Ge4SeS3 in Pm by r2SCAN + spin-orbit coupling (remark: The undoped crystal's own electrons and holes change the coefficient by 10 μV/K or more up to 10¹⁹ per cm³ at 900 K, and the second set's often at heavier doping and lower temperature too. Those values hang on the gap, and on giving electrons and holes the same relaxation time. r2SCAN usually makes a gap too narrow. HSE06 gives these bands a gap of 1.05 eV) → thermopower of the undoped material at 600 K assuming DOS-proportional scattering -368 μV/K, thermopower of the undoped material at 900 K assuming DOS-proportional scattering -290 μV/K